DFT results

compound; symmetry; method; result
CaTi2O4; Cmcm; r²SCAN+U; calculated direct gap Eg^dir 1.26 eV
RbBi2F7; Cmm2; DFT-HSE06; "calculated direct gap Eg^dir 5.62 eV; density ρ 5.64 g/cm3"
cubic K3Bi; -; DFT-HSE06; calculated direct gap Eg^dir 0.68 eV
Y2Th5O13; P1, no. 1; DFT-r2SCAN; calculated direct gap Eg^dir 4.28 eV